non-crystalline SiO$_2$ bearing 4.1 surface OH groups per nm², reaction O-H* + SiH(NMe2)3 → O-Si(NMe2)3* + H2 (first ligand exchange), 1.45 nm² surface cell by RPBE//r2SCAN+rVV10 (remark: r2SCAN+rVV10 missed its lab check on barriers; one patch of a glass that a learned potential made) → ΔE‡ relative to the adsorbed reactants 1.81 eV, transition-state energy relative to the separated reactants 1.98 eV, reverse energy barrier from the product state before desorption 1.99 eV